Simulation summary

| crystal | space group | system | lab value | method | remark | result |
|---|---|---|---|---|---|---|
| Sc4FeIr | P4/mmm | - | - | DFT (PBEsol) | - | calculated density 6.252 g/cm^3; nearest-neighbor distance averaged over all atoms 2.687 angstrom; lattice parameter a 3.083 angstrom; length of lattice vector c 11.95 angstrom; mean distance between the iridium site and the 8 closest atoms 2.741 angstrom |
| NbTa<sub>4</sub>CrGe<sub>6</sub> | P2/m | - | - | r2SCAN meta-GGA | - | calculated density 10.16 g/cm^3; nearest-neighbor distance averaged over all atoms 2.578 angstrom; lattice parameter a 6.367 angstrom; lattice constant b 3.699 angstrom; length of lattice vector c 9.049 angstrom; lattice angle β of the conventional cell 90.31 degrees |
| CrCoCl<sub>6</sub> | R-3 | - | - | r2SCAN meta-GGA | - | calculated density 3.321 g/cm^3; nearest-neighbor distance averaged over all atoms 2.339 angstrom; lattice parameter a 5.927 angstrom; length of lattice vector c 15.96 angstrom; mean distance between the chlorine site and the 2 closest atoms 2.359 angstrom |
| Pd<sub>6</sub>Sc<sub>2</sub>B | Fm-3m | - | - | r2SCAN meta-GGA | - | calculated density 9.070 g/cm^3; nearest-neighbor distance averaged over all atoms 2.268 angstrom; lattice parameter a 8.150 angstrom; mean distance between the Pd site and its first-shell neighbors 2.092 angstrom |
| Nb<sub>2</sub>LaKO<sub>6</sub> | C2/m | - | - | r2SCAN meta-GGA | - | calculated density 4.231 g/cm^3; nearest-neighbor distance averaged over all atoms 2.060 angstrom; lattice parameter a 11.94 angstrom; lattice constant b 5.528 angstrom; length of lattice vector c 5.925 angstrom; lattice angle β of the conventional cell 112.7 degrees |
| Ge<sub>2</sub>Sn<sub>2</sub>S<sub>3</sub>Se | R-3m | - | - | r2SCAN meta-GGA | - | calculated density 5.122 g/cm^3; nearest-neighbor distance averaged over all atoms 2.802 angstrom; lattice parameter a 3.987 angstrom; length of lattice vector c 39.40 angstrom; mean distance between the germanium site and the 6 closest atoms 2.744 angstrom |
| AgLuBaS<sub>2</sub>Te | Cmcm | - | - | r2SCAN meta-GGA | - | calculated density 6.062 g/cm^3; nearest-neighbor distance averaged over all atoms 2.715 angstrom; lattice parameter a 4.134 angstrom; lattice constant b 14.75 angstrom; length of lattice vector c 11.00 angstrom; mean distance between the silver site and the 4 closest atoms 2.620 angstrom |
| MnK<sub>2</sub>F<sub>5</sub> | P4/mmm | - | MnK2F5 (phase not stated): density = 2.985 g/cm³ (298 K) | DFT (PBEsol) | not the ground state | calculated density 2.786 g/cm^3; nearest-neighbor distance averaged over all atoms 2.144 angstrom; lattice parameter a 5.797 angstrom; length of lattice vector c 4.046 angstrom; mean distance between the potassium site and the 10 closest atoms 2.888 angstrom |
| InBi2Te4 | R-3m | R-3m order with 20% unlike pairs | - | r2SCAN+D3(BJ) | - | calculated density 7.399 g/cm^3; nearest-neighbor distance averaged over all atoms 3.046 angstrom; lattice parameter a 4.358 angstrom; length of lattice vector c 85.40 angstrom |
| ZnS | P6<sub>3</sub>/mmc | - | ZnS (wurtzite 2H, P63mc): density = 4.09 g/cm³ (X-ray density) | DFT (PBEsol) | - | calculated density 4.214 g/cm^3; nearest-neighbor distance averaged over all atoms 2.280 angstrom; lattice parameter a 3.949 angstrom; length of lattice vector c 5.685 angstrom; mean distance between the sulfur site and the 3 closest atoms 2.280 angstrom |
| NiFeRh<sub>4</sub>Zr<sub>2</sub> | Cmmm | - | - | r2SCAN meta-GGA | - | calculated density 9.847 g/cm^3; nearest-neighbor distance averaged over all atoms 2.658 angstrom; lattice parameter a 7.137 angstrom; lattice constant b 8.199 angstrom; length of lattice vector c 4.084 angstrom; mean distance between the iron site and the 12 closest atoms 2.789 angstrom |
| GaScH<sub>4</sub>F<sub>2</sub> | I4/mmm | - | - | DFT (PBEsol) | - | calculated density 2.450 g/cm^3; nearest-neighbor distance averaged over all atoms 1.774 angstrom; lattice parameter a 5.148 angstrom; length of lattice vector c 8.015 angstrom; mean distance between the scandium site and the 6 closest atoms 1.962 angstrom |
| NdCu2BiO2Se2 | P4mm | - | - | DFT (PBEsol) | - | calculated density 8.332 g/cm^3; nearest-neighbor distance averaged over all atoms 2.383 angstrom; lattice parameter a 3.912 angstrom; length of lattice vector c 8.728 angstrom; mean distance between the neodymium site and the 4 closest atoms 2.334 angstrom |
| PdS | P6<sub>3</sub>/mmc | - | PdS (tetragonal, P42/m): density = 6.6 g/cm³ (298.15 K) | r2SCAN meta-GGA | - | calculated density 7.074 g/cm^3; nearest-neighbor distance averaged over all atoms 2.533 angstrom; lattice parameter a 3.604 angstrom; length of lattice vector c 5.778 angstrom; mean distance between the sulfur site and the 6 closest atoms 2.533 angstrom |
| YFe2C2 | I4/mmm | - | - | DFT (PBEsol) | - | calculated density 6.807 g/cm^3; nearest-neighbor distance averaged over all atoms 2.097 angstrom; lattice parameter a 3.413 angstrom; length of lattice vector c 9.406 angstrom; mean distance between the yttrium site and the 22 closest atoms 3.001 angstrom |
| Sn2STe3 | P-3m1 | - | - | rev-vdW-DF2 | - | calculated density 6.237 g/cm^3; nearest-neighbor distance averaged over all atoms 2.906 angstrom; lattice parameter a 8.415 angstrom; length of lattice vector c 5.663 angstrom; mean distance between the tin site and the 6 closest atoms 2.959 angstrom |
| MoNb | C2/m | - | - | r2SCAN meta-GGA | - | calculated density 9.379 g/cm^3; nearest-neighbor distance averaged over all atoms 2.758 angstrom; lattice parameter a 9.695 angstrom; lattice constant b 4.542 angstrom; length of lattice vector c 5.529 angstrom; lattice angle β of the conventional cell 124.5 degrees |
| LiAuMn | I4mm | - | - | DFT (PBEsol) | - | calculated density 9.643 g/cm^3; nearest-neighbor distance averaged over all atoms 2.678 angstrom; lattice parameter a 3.269 angstrom; length of lattice vector c 8.343 angstrom; mean distance between the lithium site and the 10 closest atoms 2.716 angstrom |
| SnZnP<sub>2</sub> | Aem2 | - | SnZnP2 (chalcopyrite, I-42d): density = 4.52 g/cm³ (298 K, X-ray) | r2SCAN meta-GGA | - | calculated density 4.512 g/cm^3; nearest-neighbor distance averaged over all atoms 2.400 angstrom; lattice parameter a 8.001 angstrom; lattice constant b 8.010 angstrom; length of lattice vector c 11.30 angstrom; mean distance between the tin site and the 4 closest atoms 2.525 angstrom |
| BiSc<sub>3</sub>S<sub>2</sub> | Immm | - | - | r2SCAN meta-GGA | - | calculated density 5.401 g/cm^3; nearest-neighbor distance averaged over all atoms 2.642 angstrom; lattice parameter a 3.850 angstrom; lattice constant b 5.597 angstrom; length of lattice vector c 11.64 angstrom; mean distance between the sulfur site and the 6 closest atoms 2.701 angstrom |
| Sn<sub>2</sub>AlAu<sub>9</sub> | P4/mmm | - | - | r2SCAN meta-GGA | - | calculated density 15.37 g/cm^3; nearest-neighbor distance averaged over all atoms 2.891 angstrom; lattice parameter a 4.169 angstrom; length of lattice vector c 12.66 angstrom; mean distance between the gold site and the 12 closest atoms 2.961 angstrom |
| GaRuFe | P1 | - | - | DFT (PBEsol) | - | calculated density 9.900 g/cm^3; nearest-neighbor distance averaged over all atoms 2.480 angstrom; lattice parameter a 5.072 angstrom; lattice constant b 5.077 angstrom; length of lattice vector c 6.430 angstrom |
| Ca3Ta2O3Te4 | P63 | - | - | DFT (PBEsol) | - | calculated density 6.433 g/cm^3; nearest-neighbor distance averaged over all atoms 2.367 angstrom; lattice parameter a 10.16 angstrom; length of lattice vector c 6.013 angstrom; mean distance between the Te site and its first-shell neighbors 2.819 angstrom |
| HfOS | P2<sub>1</sub>3 | [001] axis strained uniaxially by +1.5% | - | r2SCAN meta-GGA | - | calculated density 8.164 g/cm^3; nearest-neighbor distance averaged over all atoms 2.238 angstrom; minimum distance from Hf to its nearest neighbors 2.072 angstrom; longest Hf bond length in the first coordination shell 2.082 angstrom; average transverse strain -0.469 % |
| AlHg<sub>2</sub>CuSe<sub>4</sub> | I-42m | - | - | r2SCAN meta-GGA | - | calculated density 6.611 g/cm^3; nearest-neighbor distance averaged over all atoms 2.483 angstrom; lattice parameter a 5.832 angstrom; length of lattice vector c 11.93 angstrom; mean distance between the copper site and the 4 closest atoms 2.438 angstrom |
| MnNbTa | Imma | AFM stacking of FM (100) layers | - | DFT (PBEsol) | - | calculated density 11.79 g/cm^3; nearest-neighbor distance averaged over all atoms 2.607 angstrom |
| Sb<sub>2</sub>S<sub>2</sub>Se | Immm | - | - | r2SCAN meta-GGA | - | calculated density 4.737 g/cm^3; nearest-neighbor distance averaged over all atoms 2.756 angstrom; lattice parameter a 3.983 angstrom; lattice constant b 5.450 angstrom; length of lattice vector c 12.49 angstrom; mean distance between the antimony site and the 6 closest atoms 2.774 angstrom |
| Ba<sub>4</sub>SrSe<sub>4</sub>S | Immm | - | - | HSE06 hybrid DFT | - | calculated density 4.719 g/cm^3; nearest-neighbor distance averaged over all atoms 3.209 angstrom; lattice parameter a 4.590 angstrom; lattice constant b 6.547 angstrom; length of lattice vector c 23.07 angstrom; mean distance between the barium site and the 6 closest atoms 3.277 angstrom |
| BiPd<sub>6</sub>Ca | Amm2 | - | - | r2SCAN meta-GGA | - | calculated density 10.78 g/cm^3; nearest-neighbor distance averaged over all atoms 2.841 angstrom; lattice parameter a 8.225 angstrom; lattice constant b 5.755 angstrom; length of lattice vector c 17.33 angstrom |
| GaTlLi<sub>2</sub>Se<sub>4</sub> | Aem2 | - | - | DFT (PBEsol) | - | calculated density 5.015 g/cm^3; nearest-neighbor distance averaged over all atoms 2.443 angstrom; lattice parameter a 8.367 angstrom; lattice constant b 8.467 angstrom; length of lattice vector c 11.29 angstrom |
| NiFe6Ge6 | Immm | - | - | r2SCAN meta-GGA | - | calculated density 7.874 g/cm^3; nearest-neighbor distance averaged over all atoms 2.497 angstrom; lattice parameter a 5.026 angstrom; lattice constant b 8.055 angstrom; length of lattice vector c 8.642 angstrom; mean distance between the nickel site and the 20 closest atoms 3.051 angstrom |
| InBP<sub>2</sub> | P-4m2 | - | - | r2SCAN meta-GGA | - | calculated density 4.369 g/cm^3; nearest-neighbor distance averaged over all atoms 2.181 angstrom; lattice parameter a 3.580 angstrom; length of lattice vector c 5.562 angstrom; mean distance between the boron site and the 4 closest atoms 2.079 angstrom |